DFT results

InGaZnO$_{4}$ in the amorphous phase, 10 O atoms (those within 4 Å of the defect) at interstitial H (charge -1; as H on metal; nearest metals Zn at 1.7 Å, Zn at 1.7 Å, In at 2.6 Å, Ga at 3.3 Å and Zn at 3.3 Å)
functional: DFT-r2SCAN
remark: not checked against measurements; a learned potential made the glass; usually not the lowest form at this charge; without the cell's charged background, about 0.2 eV higher per unit of positive charge
average initial-state O 1s core-level binding energy shift relative to the same atoms in the defect-free structure: -0.08 eV